Q: What does hybrid DFT (HSE06) give for Pca2_1 Hf0.5Zr0.5O2:(La,Ce) with 6.25% La and 3.12% Ce on the cation sublattice and 1.56% charge-compensating V_O on the O sublattice (stress-free, one quasi-random Zr15Hf14La2CeO63 cell) (remark: not checked against measurements)?
A: The Hill bulk modulus is 197 GPa and the Hill shear modulus is 97 GPa.